orthorhombic FeMg3Si2O8 (Pmc21), uniaxial [010] strain of +0.75%
functional: SevenNet-0 (machine-learned potential)
elastic strain energy: 0.407 meV/atom
uniaxial stress σ (positive in tension): 1.604 GPa

tetragonal ordered InP0.5As0.5 (P-4m2), +3.6% shear, axes [110] and [001]
functional: PET-OMAD-S (machine-learned potential)
elastic strain energy: 4.139 meV/atom
shear stress component: 1.355 GPa

rhombohedral ordered ZnS0.5Te0.5 (R3m), biaxially strained by -0.8% in the (0001) plane
functional: PBE+D3
elastic strain energy: 1.153 meV/atom
mean in-plane stress (negative in compression): -0.892 GPa

orthorhombic cadmium zinc oxide (CdZn6O7) (Imm2), biaxially strained by +1.6% in the (010) plane
functional: MACE-MPA-0 (machine-learned potential)
elastic strain energy: 3.818 meV/atom
mean in-plane stress (negative in compression): 2.945 GPa

hexagonal Be-Sc compound Be5Sc (P6/mmm), biaxially strained by -1.5% in the (0001) plane
functional: PET-MAD-S 1.6 (machine-learned potential)
elastic strain energy: 3.905 meV/atom
mean in-plane stress (negative in compression): -4.137 GPa

WOSe (P-6m2), -3% uniaxial strain along [0001]
functional: rev-vdW-DF2
elastic strain energy: 2.770 meV/atom
uniaxial stress σ (positive in tension): -1.709 GPa

orthorhombic strontium calcium titanium oxide (SrCaTi2O6) (Cmcm), biaxially strained by -1.5% in the (010) plane
functional: PBEsol
elastic strain energy: 5.089 meV/atom
mean in-plane stress (negative in compression): -4.386 GPa

monoclinic indium gallium oxide (InGaO3) (Cm), biaxially strained by -1.5% in the (100) plane
functional: PBE
elastic strain energy: 3.059 meV/atom
mean in-plane stress (negative in compression): -2.542 GPa

rhombohedral scandium bismuth gallium oxide (ScBi2GaO6) (R3), -1.5% uniaxial deformation along [0001], cell otherwise fixed
functional: PBE
elastic strain energy: 1.438 meV/atom
uniaxial stress σ (positive in tension): -2.299 GPa

BaB2ZrO6 (R-3), -1% biaxial strain in the (0001) plane
functional: PET-OMAD-S+D3(BJ) (machine-learned potential)
elastic strain energy: 1.609 meV/atom
mean in-plane stress (negative in compression): -1.942 GPa

CoAg2Cu (Ama2), +1% uniaxial strain along [010]
functional: SevenNet-l3i5 (machine-learned potential)
elastic strain energy: 0.247 meV/atom
uniaxial stress σ (positive in tension): 0.532 GPa

monoclinic ordered Sn0.5Si0.5O2 (Cc), uniaxial [010] strain of +2.4%
functional: r2SCAN
elastic strain energy: 0.678 meV/atom
uniaxial stress σ (positive in tension): 0.968 GPa

VNbO4 (Cmmm), -0.5% biaxial strain in the (001) plane
functional: PET-OMat-S (machine-learned potential)
elastic strain energy: 0.509 meV/atom
mean in-plane stress (negative in compression): -1.412 GPa

monoclinic titanium orthosilicate (TiSiO4) (C2/m), uniaxial [010] strain of +3%
functional: PET-MAD-S 1.6+D3(BJ) (machine-learned potential)
elastic strain energy: 8.794 meV/atom
uniaxial stress σ (positive in tension): 9.374 GPa

rhombohedral SnPbSSe (R3m), biaxially strained by +0.8% in the (0001) plane
functional: PET-MAD-S 1.6 (machine-learned potential)
elastic strain energy: 0.686 meV/atom
mean in-plane stress (negative in compression): 0.514 GPa

Lu2CdS4 (Fd-3m), +1.6% biaxial strain in the (001) plane, other dimensions held
functional: PBE
elastic strain energy: 4.866 meV/atom
mean in-plane stress (negative in compression): 2.130 GPa

rhombohedral ordered In0.5Ga0.5N (R3m), biaxially strained by +0.75% in the (0001) plane
functional: PET-OMat-S (machine-learned potential)
elastic strain energy: 1.375 meV/atom
mean in-plane stress (negative in compression): 2.103 GPa

Y2C2IBr, 2D sheet, uniaxial strain of -1.5% in the sheet plane, transverse to the shortest primitive vector
functional: SevenNet-l3i5 (machine-learned potential)
elastic strain energy: 0.651 meV/atom
uniaxial membrane stress (negative in compression): -0.604 N/m

MoW2Te2SSe3, 2D sheet, both in-plane lattice constants changed by -1.5%
functional: Stillinger-Weber (force field)
elastic strain energy: 6.056 meV/atom
mean normal membrane stress (tension positive): -2.062 N/m

orthorhombic AlGaNP (Pmm2), uniaxial [100] strain of +1.5%
functional: PET-OMAD-S (machine-learned potential)
elastic strain energy: 2.380 meV/atom
uniaxial stress σ (positive in tension): 3.302 GPa

GeBi2Te4, 2D sheet, both in-plane lattice constants changed by +1%
functional: PBE
elastic strain energy: 1.308 meV/atom
mean normal membrane stress (tension positive): 0.953 N/m

Nowotny–Juza MgLiAs, uniaxial [001] strain of -0.75%
functional: MS2
elastic strain energy: 0.320 meV/atom
uniaxial stress σ (positive in tension): -0.678 GPa

rhombohedral Ga8P3NAs4 (R3m), biaxially strained by +0.75% in the (0001) plane
functional: GFN1-xTB (tight binding)
elastic strain energy: 1.036 meV/atom
mean in-plane stress (negative in compression): 0.971 GPa

hexagonal lanthanum(III) chloride, biaxially strained by -2.4% in the (0001) plane
functional: PBE
elastic strain energy: 4.329 meV/atom
mean in-plane stress (negative in compression): -0.988 GPa